Calculations on a 2D slab of cadmium iodide (CdI2) with GLLB-SC yield a mh* (harmonic average over directions) of 0.708 m₀.

With PBE, we obtain for Ba2ScTaO6 (space group Amm2, No. 38) (remark: doubtful) a mh* (harmonic average over directions) of 1.742 m₀.

Calculations on Ge5HfN8 (space group Pm) with PBEsol (remark: doubtful) yield a mh* (harmonic average over directions) of 1.649 m₀.

In the lab, unstrained SiC (4H, P63mc) shows a hole mass of 1 m_e (300 K). Calculations on 4H-silicon carbide (biaxial ε∥ = -1%, (10-10) plane) with PBE yield a mh* (harmonic average over directions) of 0.637 m₀.

With PBE, we obtain for CdInAlO4 (space group R3m) (-1% uniaxial strain along [0001]) (remark: doubtful: the differences between the cells may be largely numerical noise or rounding) a mh* (harmonic average over directions) of 3.047 m₀.

Calculations on orthorhombic magnesium silicon nitride with PBE yield a mh* (harmonic average over directions) of 1.436 m₀.

With PW91, we obtain for Cs2SrV4O12 (space group P4/mmm) a mh* (harmonic average over directions) of 2.857 m₀.

Calculations on Y3TaO7 (space group C222_1, No. 20) (+2% strain along [010], no Poisson relaxation) with optB88-vdW yield a mh* (harmonic average over directions) of 1.834 m₀.